Simulation summary

Calculations on the SiH3CH3/MoSi2(112) adsorption system (tetragonal phase, Si-terminated, 16.9 Si/nm² preadsorbed) (supercell area of 1.24 nm²) with rev-vdW-DF2 (remark: the surface itself rearranges; the layer rearranges into a lower form than its reference; the layer has a lower arrangement that the search missed) yield a C–H bond length in the adsorbate of 1.10 Å, a C–Si bond length in the adsorbate of 1.88 Å and a longest Si–H bond in the adsorbed species of 1.50 Å.